Calculations on a largely disordered CdNi electrode on HfSiO4, with 7 O/nm² at the interface with DFT (r2SCAN) (remark: a learned potential made the glass; this method failed its lab check) yield an effective work function of 5.034 eV.
With DFT (r2SCAN), we obtain for a crystalline ZrC electrode on Al2O3, with 2 O/nm² at the interface (remark: a learned potential made the glass; this method failed its lab check) an effective work function of 3.560 eV.
With DFT (r2SCAN), we obtain for a Sc3Mo electrode on Al2O3 (remark: a learned potential made the glass; this method failed a lab check: effective work function on HfO₂) an effective work function of 3.443 eV.
With DFT (r2SCAN), we obtain for a crystalline NbAlC2 electrode on Al2O3, with 2 O/nm² at the interface (remark: a learned potential made the glass; this method failed its lab check) an effective work function of 3.771 eV.